Calculated properties

| formula | symmetry | system | theory | remark | classical capture barrier from the configuration-coordinate curves (electron capture at charge +2) [eV] |
|---|---|---|---|---|---|
| wurtzite GaN | - | manganese substitutional on gallium, total magnetic moment 2 μB for q = +2 and 3 μB for q = +1 | HSE06 | from an extrapolated curve; such barriers missed their lab check, and real ones can be far lower | 1.33 |
| α-Al2O3 | R-3c | interstitial ruthenium, total magnetic moment 0 μB for q = +2 and 1 μB for q = +1 | HISS | from an extrapolated curve; such barriers missed their lab check, and real ones can be far lower | 0.40 |